Computed values

Li₂Br₃O₂(ClO₂) (P1), gap: HSE06, wavelength: 589, thickness: 500 by r2SCAN+rVV10 => calculated Kane energy parameter of the lowest vertical band-to-band transition 0.01 eV
CaYSi₄ (P6/mmm) by r2SCAN => crystal density 3.40 g cm⁻³, E_coh per atom 4.59 eV atom⁻¹, Fermi-level density of states 0.44 per eV per atom
Ba₃SnSe₃S (R3m) by r2SCAN, averaged at 300 K => mean hole effective mass m_h* 0.36 mₑ
thorium oxytelluride (P4/nmm) by r2SCAN+rVV10 (remark: without LO-TO splitting) => highest Γ-point phonon frequency 409 cm^-1